First-principles data

cubic Au (space group #225), Fe solute substituting for Au at the 60° dislocation with Burgers vector 1/2⟨110⟩, b = 1/2⟨110⟩, line direction ⟨110⟩, slip plane (111), defect spacing of 8.7 Å along the line
functional: PBEsol
remark: the same calculation in r2SCAN missed its lab check in other metals
binding energy to the dislocation (positive if they attract): 0.08 eV

cubic SiC (space group #216), Si-site Ge at the 90° C-core Shockley partial, Burgers vector 1/6⟨112⟩, line along ⟨110⟩, glide plane (111), core structure: glide set, with the double-period reconstruction, one defect per 12.3 Å of line
functional: HSE06 on r2SCAN geometries
remark: the same calculation in r2SCAN missed its lab check in Si
binding energy to the dislocation (positive if they attract, Fermi level 0.55 eV above the valence band): 0.29 eV
binding energy to the dislocation (positive if they attract, Fermi level 2.23 eV above the valence band): 0.29 eV

cubic Ge (space group #227), substitutional Pb on the Ge site at a perfect screw dislocation, Burgers vector 1/2⟨110⟩, line along ⟨110⟩, core structure: glide set, reconstructed with a double period, one defect per 16.1 Å of line
functional: HSE06 on r2SCAN geometries
remark: the same calculation in r2SCAN missed its lab check in Si; the clean core has a lower form, which was corrected for; an electronic state is unsure
binding energy to the dislocation (positive if they attract, charge 0): 0.32 eV

hexagonal AlN (space group #186), substitutional Ni on the Al site at a pure-edge threading dislocation (b = a), Burgers vector 1/3⟨11-20⟩, line along [0001], glide plane (1-100), core structure: 4 ring, one defect per 10.0 Å of line
functional: dielectric-dependent r2SCAN hybrid on r2SCAN geometries
remark: the same calculation in r2SCAN missed its lab check in Si; the clean core has a lower form, which was corrected for; the core shifts or is rebuilt, so it depends on the defects' spacing
binding energy to the dislocation (positive if they attract, charge -1): 1.38 eV

cubic AlAs (space group #216), Si_As at the As core of the 30° Shockley partial dislocation, Burgers vector 1/6⟨112⟩, line along ⟨110⟩, glide plane (111), core structure: glide set, with its core atoms paired along the line, one defect per 16.1 Å of line
functional: dielectric-dependent r2SCAN hybrid on r2SCAN geometries
remark: the same calculation in r2SCAN missed its lab check in Si; includes the potential of a charged line, which depends on the cell
binding energy to the dislocation (positive if they attract, charge -1): 0.94 eV

AlP (space group F-43m), interstitial F at the P core of the 30° Shockley partial, Burgers vector 1/6⟨112⟩, line along ⟨110⟩, glide plane (111), core structure: glide set, with its core atoms paired along the line, one defect per 15.5 Å of line
functional: r²SCAN
remark: this method missed its lab check in Si; includes the potential of a charged line, which depends on the cell
binding energy to the dislocation (positive if they attract, Fermi level 1.04 eV above the valence band): 1.38 eV
binding energy to the dislocation (positive if they attract, Fermi level 1.38 eV above the valence band): 1.38 eV

cubic ZnS (space group #216), S-site Cl at the 30° Zn-core Shockley partial, Burgers vector 1/6⟨112⟩, line along ⟨110⟩, glide plane (111), core structure: glide set, unreconstructed, one defect per 15.2 Å of line
functional: r²SCAN
remark: this method missed its lab check in Si; only the best place tried, as it's hardly bound or is repelled; includes the potential of a charged line, which depends on the cell
binding energy to the dislocation (positive if they attract, charge +1): -0.27 eV

cubic GaAs (space group #216), substitutional Cu on the Ga site at a perfect screw dislocation, Burgers vector 1/2⟨110⟩, line along ⟨110⟩, core structure: glide set, reconstructed with a double period, one defect per 16.0 Å of line
functional: HSE06 on r2SCAN geometries
remark: the same calculation in r2SCAN missed its lab check in Si
binding energy to the dislocation (positive if they attract, Fermi level at mid-gap, charge 0 at the core and -2 in the bulk): 0.77 eV
binding energy to the dislocation (positive if they attract, charge 0): 1.53 eV
binding energy to the dislocation (positive if they attract, charge -1): 0.79 eV
binding energy to the dislocation (positive if they attract, charge -2): 0.46 eV

cubic GaP (space group #216), As substituting for Ga at the Ga-core Lomer edge dislocation, Burgers vector 1/2⟨110⟩, line along ⟨110⟩, glide plane (001), core structure: 5/7 ring, one defect per 15.4 Å of line
functional: HSE06 on r2SCAN geometries
remark: the same calculation in r2SCAN missed its lab check in Si; includes the potential of a charged line, which depends on the cell; the crystal between the cell's cores is strongly sheared
binding energy to the dislocation (positive if they attract, Fermi level at mid-gap, charge +2 at the core and +1 in the bulk): 2.21 eV
binding energy to the dislocation (positive if they attract, charge +2): 2.53 eV

cubic InP (space group #216), As_In at the In core of the 30° Shockley partial dislocation, Burgers vector 1/6⟨112⟩, line along ⟨110⟩, glide plane (111), core structure: glide set, with its core atoms paired along the line, one defect per 16.7 Å of line
functional: r²SCAN
remark: this method missed its lab check in Si
binding energy to the dislocation (positive if they attract, charge 0): 1.11 eV

cubic Si (space group #227), Li on an interstitial site at the 90° Lomer dislocation, Burgers vector 1/2⟨110⟩, line along ⟨110⟩, glide plane (001), core structure: 5/7 ring, one defect per 15.4 Å of line
functional: r²SCAN
remark: this method missed its lab check; the crystal between the cell's cores is strongly sheared
binding energy to the dislocation (positive if they attract, charge +1): 0.41 eV

Zr (space group P63/mmc), Co on Zr's site at the prismatic ⟨a⟩ edge dislocation, Burgers vector 1/3⟨11-20⟩, line along [0001], glide plane (1-100), one defect per 10.2 Å of line
functional: PBEsol
remark: the same calculation in r2SCAN missed its lab check in other metals
binding energy to the dislocation (positive if they attract): 1.42 eV